Calculated properties

We ran DFT (r2SCAN) on a sheet of CoTeS (remark: doubtful) and found that its work function is 4.50 eV.

We ran DFT (PBEsol) on the (11-20) surface of Ru4Rh3Ni in P-6m2 (5.4 Å film) and found that its work function is 4.65 eV.

We ran DFT (PBEsol) on the (101) face of Nb4BSi in P4/mcc (3.8 Å film) and found that its work function is 3.85 eV.

When the (010) surface of Sc2CuGa2 in C2/m (6.2 Å film) is calculated with DFT (r2SCAN), the work function is 4.10 eV.

When the (110) face of Al2CuAg3 in P4mm (6.4 Å film) is calculated with GAM, the work function is 4.19 eV.

When the (10-10) surface of CoPtCu4 in P-3m1 (9.0 Å film) is calculated with DFT (r2SCAN), the work function is 4.74 eV.

We ran hybrid DFT (HSE06) on a slab cut parallel to the (11-20) plane of VWZr2C4 (about 8 Å thick, with Nb for the outermost Zr) (remark: doubtful: the cells may differ in a second way, such as a distortion that only some of them made, so their differences needn't come from the stated change) and found that its work function is 3.97 eV.

We ran DFT (r2SCAN) on the (100) face of GeSiC in I-4m2 (10.0 Å film) (remark: doubtful) and found that its work function is 4.59 eV.

We ran hybrid DFT (HSE06) on the (10-10) face of AlCo3Sc2 in P63/mmc (8.7 Å film) (remark: doubtful) and found that its work function is 3.29 eV.

We ran DFT (r2SCAN) on a slab cut parallel to the (101) plane of NiPtTa4 (about 8 Å thick) and found that its work function is 4.42 eV.

When the (0001) face of Ni3Sn-type AlLa3 in P63/mmc (13.4 Å film) is calculated with r2SCAN+SOC, the work function is 3.15 eV.

When the (100) face of CuNi2Mn in I4/mmm (5.4 Å film) is calculated with DFT (r2SCAN), the work function is 4.56 eV.

When the (110) face of Au2IrMg3 in P4/mmm (11.0 Å film) is calculated with optB86b-vdW, the work function is 4.39 eV.

When the (100) face of Pt4Rh3Ru2 in C2/m (5.5 Å film) is calculated with r2SCAN+SOC, the work function is 4.98 eV.

When the (110) face of Al5CuPtCo in P4mm (4.0 Å film) is calculated with DFT (r2SCAN), the work function is 4.53 eV.

We ran hybrid DFT (HSE06) on the (001) face of Ag8Pt in I4/mmm (4.0 Å film) (remark: doubtful) and found that its work function is 4.51 eV.

We ran BEEF-vdW on the (010) face of La6NSe3S2 in C2/m (6.1 Å film) and found that its work function is 3.19 eV.

When the (100) face of Sn2Nb2ZrHf in I4mm (4.0 Å film) is calculated with DFT (PBEsol), the work function is 4.13 eV.

When the (110) surface of Ta3Nb2W5 in P2/m (9.5 Å film) is calculated with vdW-DF-C09, the work function is 3.60 eV.

When a substitutional Bi impurity at the Se site (next to 1 Sn and 2 Ta) in a sheet of SnTaSSe3 (16.7% Bi) is calculated with AM05 (remark: doubtful), the work function is 4.80 eV.

We ran DFT-LDA on the (110) face of CoIrMo2 in P4/mmm (7.6 Å film) and found that its work function is 4.87 eV.

We ran DFT (PBEsol) on the (110) face of Ni3Pt2Fe3Mn2 in P4mm (7.3 Å film) (remark: not the ground state) and found that its work function is 4.79 eV.

We ran DFT (PBEsol) on the (10-11) face of Zr2Sc3N4 in R-3m (11.0 Å film) and found that its work function is 3.65 eV.

When a (100) film of SrMg2Ag4 (about 11 Å thick (on the ordered crystal's own axes)) is calculated with DFT (PBEsol), the work function is 3.99 eV.

We ran MS1 on a (100) film of NbNiAs (about 9 Å thick, with Sb for the outermost As) and found that its work function is 4.67 eV.

We ran rev-vdW-DF2 on the (111) surface of Co3Ni in Pm-3m (10.0 Å film) and found that its work function is 5.33 eV.

We ran vdW-DF3-opt2 on the (110) surface of Sc2PdAg in Fm-3m (4.7 Å film) and found that its work function is 3.70 eV.

We ran DFT (PBEsol) on the (10-10) face of Pt3SeTe5 in P31m (18.1 Å film) and found that its work function is 4.82 eV.

We ran DFT (r2SCAN) on the (10-11) face of Y4SeS2 in R-3m (6.6 Å film) and found that its work function is 3.41 eV.

We ran DFT (r2SCAN) on the (001) face of Y4CTe2 in C2/m (14.6 Å film) and found that its work function is 2.73 eV.

We ran PBEsol+SOC on the (100) face of Ni3Pt in I4/mmm (3.6 Å film) and found that its work function is 5.30 eV.

When the (11-20) face of Al2Ni3PdHf2 in P3m1 (10.2 Å film) is calculated with r2SCAN+rVV10, the work function is 4.53 eV.